With PBEsol, we obtain for CdPb4Te5 in C2/m, #12 an E_form of -0.3 eV/atom.
Calculations on MoPdSi in Pnma with MACE-MPA-0 (machine-learned potential) (remark: doubtful: it relaxed to a cell whose proportions differ from the given one's by over 8%) yield an E_form of -0.5 eV/atom.
With PBEsol, we obtain for Cs2F6FeRb in I4/m, #87 (spins ferromagnetic) an E_form of -2.6 eV/atom.
Calculations on Co2Si2V in I4/mmm, #139 with r²SCAN (remark: doubtful: a missing or small moment may come from starting with too little spin, or none) yield an E_form of -0.3 eV/atom.
With r²SCAN, we obtain for AlCsTe2 in Immm, #71 an E_form of -1.0 eV/atom.
Calculations on HgSnZr2 in P4/mmm, #123 with LDA (remark: doubtful: it includes the strain energy of another functional's geometry) yield an E_form of -0.5 eV/atom.
Calculations on C7H5N3S6 in P-1, #2 with r2SCAN+D3(BJ) yield an E_form of 0.2 eV/atom.
Calculations on NbRu2Zn in Fm-3m, #225 with SCAN yield an E_form of -0.3 eV/atom.
Calculations on CoPd6Si7 in P4/mmm, #123 with HSE06 yield an E_form of -0.3 eV/atom.
Calculations on AuCu2GaLu4 in R-3m, #166 with SOGGA yield an E_form of -0.5 eV/atom.
Calculations on HgPbSe2 in P-3m1, #164 with PBEsol yield an E_form of -0.3 eV/atom.
With PBEsol, we obtain for AlAuSTe in I212121, #24 an E_form of -0.4 eV/atom.